First-principles data

[DFT-r2SCAN] Fe2Mn0.75V0.25Al (I4/mmm), configurationally random alloy (remark: The cell didn't keep the structure that is given, since it was strained by 11%, so its values are those of a distorted form): mean Fe–Mn bond distance in the given structure = 2.66 Å, mean Fe–V bond distance in the given structure = 2.65 Å, mean Mn–Al bond distance in the given structure = 2.57 Å, mean V–Al bond distance in the given structure = 2.59 Å
[DFT-r2SCAN] Nb3P (I-4), (101) surface, ending in half a plane of Nb over P: E_vac − EF = 3.8 eV
[r2SCAN with HSE06 band edges] α-PbO2-type tin(IV) oxide (Pbcn), N_O center: ZPL energy for hole capture by the -1 charge state = 2.93 eV, reorganisation energy λ for hole capture by a centre of charge -1 = 1.01 eV, average phonon energy ⟨ħω⟩ for hole trapping at a defect of charge -1 = 51 meV, lower bound on the HR factor for hole capture at charge -1 = 19.9, classical NMP hole-capture barrier (initial charge state -1) = 0.92 eV, free-to-bound emission peak (radiative hole capture, initial q = -1) = 1.93 eV
[DFT-r2SCAN] Ba3NiIr2O9 (P6_3/mmc), (10-11) face, terminated by Ni over Ba2O6: E_vac − EF = 4.1 eV
[DFT-r2SCAN] cubic strontium titanium trioxide (Pm-3m), (210) face, terminated by half a plane of SrO over TiO2, from the bulk band edges: CBM depth below vacuum = 3.6 eV; vs experiment: SrTiO3 (Pm-3m): electron affinity 3.9 eV
[r2SCAN+rVV10 with HSE06 band edges] K2AgAs3Se6 (P2_1/c), Se_i center (remark: further charges may be stable): ZPL energy for hole capture by the -2 charge state = 1.45 eV, reorganisation energy λ for hole capture by a centre of charge -2 = 0.47 eV, average phonon energy ⟨ħω⟩ for hole trapping at a defect of charge -2 = 13 meV, lower bound on the HR factor for hole capture at charge -2 = 35.3, classical NMP hole-capture barrier (initial charge state -2) = 0.52 eV, free-to-bound emission peak (radiative hole capture, initial q = -2) = 0.98 eV
[r2SCAN+rVV10 with HSE06 band edges] C17H16N2 (P-1), S_N center, 2i site at (0.17, 0.87, 0.19), in equilibrium with the host's decomposition products: formation energy ΔEf with the Fermi level at the center of the bandgap = 0.76 eV
[PBE0] wurtzite aluminium nitride (P6_3mc), (N_i–B_Al) defect complex: pairing energy (positive means attraction) for (B_Al-N_i)^+3 from B_Al^+1 + N_i^+2 = 1.73 eV, pairing energy (positive means attraction) for (B_Al-N_i)^+2 from B_Al^+1 + N_i^+1 = 1.87 eV, pairing energy (positive means attraction) for (B_Al-N_i)^+1 from B_Al^0 + N_i^+1 = 1.15 eV, pairing energy (positive means attraction) for (B_Al-N_i)^0 from B_Al^0 + N_i^0 = 1.74 eV, pairing energy (positive means attraction) for (B_Al-N_i)^-1 from B_Al^0 + N_i^-1 = 1.70 eV
[DFT-r2SCAN] CuCrSnS4 (Imma), (110) face, terminated by half a plane of Cu over S, from the bulk band edges: IP = 5.5 eV
[r2SCAN with HSE06 band edges] Ba2MgB6O12 (R-3), V_Mg center, in the growth regime where the defect forms most readily: formation energy ΔEf with the Fermi level at the center of the bandgap = 1.98 eV
[DFT-r2SCAN] Dy2NiSn6 (Cmmm), (001) face, terminated by half a plane of Dy2Sn2 over NiSn4: scalar surface stress ½ Tr f (positive if tensile) = 0.7 N/m
[r2SCAN with HSE06 band edges] andalusite (Al2SiO5), V_Al center, 4e (0, 0, 0.24), under optimal growth conditions for forming this defect: formation energy ΔEf with the Fermi level at the center of the bandgap = 3.04 eV
[DFT-HSE06] tricalcium tungstate (R-3), Cl_O center, 18f site, fractional coordinates 0.03, 0.19, 0.4 (remark: further charges may be stable): (+1/0) level relative to the valence band maximum = 4.10 eV, (+1/0) level's depth below the conduction band minimum = 0.77 eV
[DFT-r2SCAN] Ti6Co7Al16 (Fm-3m), (100) surface, ending in half a plane of Co over Ti: scalar surface stress ½ Tr f (positive if tensile) = -0.1 N/m
[DFT-r2SCAN] 4H-SiC (P63mc), N on C's site next to P on Si's site: minimum energy found with respect to the nearest pair for charge +2 and defect–defect distance 3.61 Å = -0.73 eV
[DFT-HSE06] silver metagermanate (P2_12_12_1), F_O center, 4a position with (x, y, z) = (0.15, 0.92, 0.96): (+1/0) level relative to the valence band maximum = 1.23 eV, (+1/0) level's depth below the conduction band minimum = 0.09 eV